Computed values

KFe2As2 (space group I4/mmm), neutral As-on-Fe antisite, 25-atom cell / DFT-LDA / density of states within about 0.4 eV of the Fermi energy: 0.728 states/eV per atom / spin polarisation near the Fermi level: -12.42 % / net μ_spin per cell: 1.416 μB / maximum site-projected spin moment: 1.020 μB